Computed values

Ru(0001)-(2×2) with 0.25 ML of O in hcp sites, O atom (bonded to C, and to Ru of the surface; one of 3 alike) of intact adsorbed Co(CO)3(NO), adsorbed at a surface density of 0.99 × 10¹⁴ per cm² by PBEsol ΔSCF on r2SCAN+rVV10 geometries (remark: not checked against measurements) -> core-level O 1s binding-energy shift (relative to O bonded to C in gaseous Co(CO)3(NO), after adding the adsorbate-free surface's work function) -3.65 eV
uncovered (100) face of Si0.5Ge0.5, reconstructed into asymmetric dimers with primitive (2×2) periodicity, surface Si atom (bonded to Si and 2 Ge, and to C of the adsorbate; 0.5 Å below the adsorbate-free surface's top heavy atom) beside intact adsorbed hexafluorobutadiene, adsorbed at a surface density of 0.82 × 10¹⁴ per cm² by PBEsol ΔSCF on r2SCAN+rVV10 geometries (remark: its lab check passed, but had no case like this; one random arrangement of the alloy) -> core-level Si 2p3/2 binding energy (from the vacuum level of the adsorbate-free surface, calibrated to one measured line) 104.39 eV, core-level Si 2p3/2 binding-energy shift (relative to the substrate's own line) 0.09 eV
reactant complex of the gas-phase reaction MoOCl4 + Si(OH)3(Si(OH)3) → MoO(Si(OH)3)Cl3 + SiCl(OH)3, singlet; second reactant: a molecular model of an oxygen vacancy, which is an Si-Si bond; surface modeled: silica by PBE0-D3(BJ)//ωB97X-D3(BJ) (remark: not checked against measurements) -> enthalpy at 298 K relative to the separated reactants -68.5 kJ/mol
HF2⁻-induced splitting of Ti(OH)2F-OTi(OH)3 (TiO2 model cluster) at its Ti–O bond under aqueous conditions, 3 additional explicit water molecules, 1 M etchant, pathway in which the metal first binds the incoming group by ωB97M-V/SMD//B3LYP-D4 (remark: this method missed its lab check; the metal has fewer neighbors than in many solids, so may react far more easily than its film; the metal may hold too few waters; ωB97M-V's barriers on metals are below measured ones; forms with a further bridge, which can be much lower, were left out) -> gas-phase electronic part of the Gibbs energy barrier at 25 °C 27.4 kJ/mol, continuum solvation part of the Gibbs energy barrier at 25 °C 17.0 kJ/mol, zero-point part of the Gibbs energy barrier at 25 °C 6.0 kJ/mol, thermal enthalpy part of the Gibbs energy barrier at 25 °C -3.8 kJ/mol, entropic (-TΔS) part of the Gibbs energy barrier at 25 °C 7.6 kJ/mol
abstraction reaction GeCl4 + GeH3 → GeCl3 + GeH3Cl in the gas phase by PBE0-D3(BJ)//ωB97X-D3(BJ) (remark: the same calculation in ωB97M-V missed its lab check on activation energies) -> activation enthalpy at 298 K (from separated reactants, doublet path) 11.5 kJ/mol
amorphous InGaZnO4, Ga atom (bonded to 4 O; 3.19 Å from the defect) at an O vacancy (charge +2; the missing O was bonded to 1 In, 1 Ga and 2 Zn; nearest metals Zn at 1.9 Å, Ga at 2.0 Å, Zn at 2.4 Å, In at 2.5 Å and Ga at 3.2 Å) by DFT-r2SCAN (remark: not checked against measurements; a learned potential made the glass; without the cell's charged background, about 0.2 eV higher per unit of positive charge; with the core hole its sign may differ) -> initial-state Ga 1s binding-energy shift (relative to its element's mean in the defect-free film) 0.00 eV, initial-state Ga 1s binding-energy shift (relative to the same atom without the defect) 0.06 eV
Al(CH3)2Cl adsorbed on Al-terminated Al3Ti(110) precovered with 17.1 Al per nm², 1.4 nm² cell by optB88-vdW//rev-vdW-DF2 (remark: the same calculation in rev-vdW-DF2 missed its lab check on clean surfaces) -> adsorption energy (negative if bound) -1.04 eV
layered-hexagonal Al0.75Sc0.25N (constrained flat) with O at a 6.25% anion-site fraction and cation vacancies at a 2.08% cation-site fraction for charge balance, epitaxially strained to the (0001) plane of the wurtzite phase at -1% biaxial strain, single Al35Sc12N45O3 SQS by r2SCAN+rVV10 -> effective coordination number of Al 3.3, mean bond length of Al 1.818 Å, effective coordination number of Sc 4.3, mean bond length of Sc 2.019 Å, effective coordination number of N 3.4, mean bond length of N 1.857 Å
tantalum heminitride (P-31m), He_{i} center, He at its preferred site, with 3 Ta and 3 N in its coordination shell by DFT-r2SCAN (remark: rough, from a coarse k-mesh) -> relaxation volume 4.2 Å³
rutile-phase TiO2 doped substitutionally with 1 Nd in place of Ti and interstitially with 1 H per 16 formula units, lowest-energy arrangement identified, unstressed, P1, a ≤ b in the ideal rutile setting, single-domain constant-strain response at 0 K by r2SCAN+rVV10 with PBEsol's Born charges and ε∞ (remark: this method missed its lab check; the rutile cell is partly reconstructed; the rutile cell can't hold a distortion that may lower it; the cell is polar, so this may be a frozen ferroelectric's response; undoped rutile TiO2 comes out much too soft) -> lowest principal static permittivity 101, middle principal static permittivity 153, highest principal static permittivity 200
bare GaN(10-10) surface, ordered monolayer of the thiol C11H22S (R-SH → RS* + H*, R = undec-10-enyl, H* on a surface anion), areal density 3.04 nm⁻², 1-molecule supercell by r2SCAN+rVV10 on rev-vdW-DF2 geometries (remark: this kind of calculation missed its lab check; such changes were mostly too negative) -> change in work function on coating (the step in the vacuum level, with no band bending) 0.07 eV
Al(CH3)3 adsorbed on Al-terminated γ-TiAl(110) precovered with 4.4 N(CH3)2 per nm², cell cross-section 1.37 nm^2 by rev-vdW-DF2 (remark: an adsorbed state may be short-lived; it may split as it lands) -> net Bader charge on the adsorbate -0.01 e, work function change on adsorption 0.24 eV, highest harmonic wavenumber of the adsorbate 3003 cm-1
Si_Al near the a-Al2O3/a-InGaZn4O7 interface, 0.5 Å into the amorphous Al2O3 from interface 1, at a site bonded to 5 O, Fermi level at the VBM of amorphous InGaZn4O7, against Si and fcc Al by DFT-r2SCAN (remark: one site in one model; not checked against measurements) -> formation energy (charge +1) -0.37 eV
3C-carborundum, Si_{i} center, 3C polytype, charge +4, Td symmetry, atom: the defect's Si, with 4 C and 6 Si as neighbours by HSE06 at r2SCAN's lattice -> single-atom (Einstein) wavenumber (stiffest axis, with all other atoms held) 564 cm-1
Mn_Sc at the Al3Sc(111)//Ti(0001) CSL interface, on the Sc site 1.3 Å from the interface, 1 solute atom per 0.87 nm², 1:4 surface cell match, 0° rotation, Ti strained by -1.6% and -1.6% by DFT-r2SCAN (remark: not checked against measurements; an idealized interface, with no sites tried inside the Ti) -> segregation energy from a substitutional site in bulk Al3Sc (negative if bound) -0.91 eV
a-Al2O3/β-Ga2O3(-201), O atom (bonded to 3 Al at 1.73 to 1.87 Å; 2.4 Å from the defect's centre; 2.0 Å into the amorphous Al2O3 from the interface) at an O vacancy (charge +2; 1.0 Å into the amorphous Al2O3 from the interface) in a stack by r2SCAN ΔSCF on HSE06 geometries (remark: atoms' shifts narrowly missed their lab check; one small model of the interface; the glass has partly ordered) -> core-level O 1s binding-energy shift (relative to the same atom without the defect) 1.40 eV
Rh-atom interstitial in amorphous SiCN:H film material with hydrogen concentration of 21 at.%, net charge +1, Fermi energy at midgap, cell average over ground-state sites by DFT-r2SCAN (remark: not checked against measurements; the glass is a bond-switching model; the guest binds to a flaw of the glass in some cells; the glass settled further in some cells) -> solution energy (against bulk Rh) 0.34 eV, solution energy (against a free Rh atom) -5.06 eV
rhombohedral BaTiO3 (R3m), interstitial Ta by r2SCAN with HSE06 band edges (remark: a lower state may be missing; the guest may have taken a host atom's site; a further charge may be stable) -> highest stable charge 5 e
Cl-covered Au(100) at a coverage of 11.9 Cl atoms/nm², starting from the clean surface, reaction HCl(g) → Cl(surface) + 1/2 H2(g), 1.34 nm^2 surface supercell by rev-vdW-DF2//r2SCAN+rVV10 (remark: r2SCAN+rVV10 missed its lab check; a rebuilt layer, which a real surface needn't reach) -> mean reaction energy (from zero up to this coverage) 0.01 eV
additional He atom in a-Ti37Al27C36, single periodic cell, highest barrier point of the easiest cell-spanning diffusion path, surrounded by Ti at 1.80 Å, Al at 2.16 Å, Al at 2.36 Å, static energies without ZPE by DFT-r2SCAN (remark: not checked against measurements; for H in metallic glasses such barriers are mostly above the measured ones; a learned potential made the glass) -> activation energy of permeation (per atom, from He gas) 2.93 eV, activation energy of diffusion 1.35 eV
a single Co adatom on Rh(111) under 1.5% of biaxial compression by r2SCAN+rVV10 (remark: not checked against measurements; the slab's magnetism may be an artefact) -> hopping diffusion barrier in the easiest direction 0.121 eV
amorphous Ta2O5 surface with an OH density of 4.7 nm⁻², reaction O-H* + O-TiCl3* → (O)2TiCl2* + HCl (later ligand exchange; following O-H* + TiCl4 → O-TiCl3* + HCl; the grafted Ti is bonded to two O and one OH of the surface), periodic surface cell, 1.27 nm² by r2SCAN+rVV10 (remark: may be largely strain; one patch of a glass that a learned potential made) -> length of the new Ti-O bond in the product 1.79 Å
aminated monoclinic HfO2(001) (bridging NH2: 3.8 nm⁻², bridging OH: 3.8 nm⁻²), surface Hf atom (bonded to 5 O and N, and to As of the adsorbate; 1.3 Å below the adsorbate-free surface's top heavy atom) beside intact adsorbed AsH3, adsorbed at a surface density of 0.95 × 10¹⁴ per cm² by PBEsol ΔSCF on r2SCAN+rVV10 geometries (remark: its lab check passed, but had no case like this; the surface is metastable, as it has a lower form; its calibration, in a metal, may not carry over; less sure for a transition metal in a compound) -> core-level Hf 4f7/2 binding energy (from the vacuum level of the adsorbate-free surface, calibrated to one measured line) 20.21 eV
CuAu-ordered GaAlAs2 (P-4m2), Rh_{Al} center, ordered compound, μ_i set to the pure elements by r2SCAN with HSE06 band edges (remark: not checked against measurements) -> formation energy with Fermi level in mid gap 2.37 eV, most stable charge with Fermi level in mid gap 0.00 e
solid C7H16BN (SMILES [BH3-][N+]12CCC(CC1)CC2), molecular lattice, space group P213, primitive-cell Z = 4 by rev-vdW-DF2 -> density 1.080 g/cm³, lattice constant 9.163 Å, lowest optical phonon wavenumber at Γ 35 cm-1
clean monoclinic ZrO2(-111) slab, surface Zr atom (bonded to 6 O, and to I of the adsorbate; 1.3 Å below the adsorbate-free surface's top heavy atom) beside reacted HI (split into I (on Zr) and H (on O)), adsorbed at a surface density of 0.75 × 10¹⁴ per cm² by r2SCAN ΔSCF on r2SCAN+rVV10 geometries (remark: its lab check passed, but had no case like this; its calibration, in a metal, may not carry over; other products may be lower; less sure for a transition metal in a compound) -> core-level Zr 3d5/2 binding energy (from the vacuum level of the adsorbate-free surface, calibrated to one measured line) 186.68 eV
clean Cu(111) single-crystal surface, ordered monolayer of the alcohol C10H5F17O (R-OH → RO* + ½ H2, R = 1H,1H,2H,2H-perfluorodecyl), areal density 3.64 nm⁻², 2-molecule supercell by r2SCAN+rVV10 on rev-vdW-DF2 geometries (remark: not checked against measurements) -> reaction energy per molecule (from the uncoated surface and the gas, negative if favourable) -1.25 eV, work function of the uncoated surface 4.93 eV
amorphous multicomponent oxide with In, Ga and Zn cations in a mole ratio of 2:1:3, Zn atom (bonded to 5 O; to 6 O without the defect; 2.38 Å from the defect) at an O vacancy (charge +2; the missing O was bonded to 2 In and 2 Zn; nearest metals Zn at 2.1 Å, In at 2.3 Å, In at 2.3 Å, Zn at 2.4 Å and Zn at 3.5 Å) by HSE06 on r2SCAN geometries (remark: such values missed their lab check; a learned potential made the glass) -> quadrupole coupling C_Q of ⁶⁷Zn -22.9 MHz
the reaction RuCp2* → Ru(Cp)* + (Cp)* on Al-terminated RuAl(100) precovered with 3.1 CH3CH(CH2)CH3 per nm², 1.61 nm² cell by optB88-vdW//rev-vdW-DF2 (remark: the same calculation in rev-vdW-DF2 missed its lab check on clean surfaces' barriers; DFT didn't follow the whole path) -> activation barrier from the adsorbed reactant 2.75 eV, energy of the transition state relative to the gas-phase reactant 1.88 eV
amorphous SrTiO3, reaction Ti-O + NH3 → Ti-NH2 + H-O of one molecule with one Ti-O bond, at one 1.77 Å bond picked for a low transition state, with the attacked Ti bonded to 5 O, and the leaving O to 1 Ti and 3 Sr at angles of 91°, 100° and 147° to the bond by rev-vdW-DF2 on r2SCAN+rVV10 geometries (remark: the same calculation in r2SCAN+rVV10 missed its lab check on reaction energies; a learned potential made the glass; other bonds change too; the search is unsure in glasses with a metal; the attacked bond doesn't fully break) -> reaction energy (from the free gas and the empty glass, negative if favourable) 0.26 eV
hexagonal La2O3 (P-3m1), Ge on La's site next to interstitial O, charge 0, spin 1/2, about C1 symmetry by PBEsol on HSE06 geometries (remark: this charge is never the stable one) -> net spin on all the Ge atoms 0.00 electrons, net spin on all the La atoms 0.01 electrons, net spin on all the O atoms 0.99 electrons
amorphous gallium zinc oxide with an atomic Ga:Zn ratio of 2:1, O atom (bonded to 2 Ga and 1 Zn; 3.45 Å from the defect) at an O vacancy holding one H (charge +1; as H on metal; the missing O was bonded to 3 Ga; nearest metals Ga at 1.8 Å, Ga at 1.9 Å, Ga at 2.8 Å, Ga at 3.5 Å and Ga at 3.7 Å) by DFT-r2SCAN (remark: such values missed their lab check; a learned potential made the glass; includes a lasting rearrangement of the glass) -> quadrupole coupling C_Q of ¹⁷O -5.28 MHz, field-gradient asymmetry η 0.82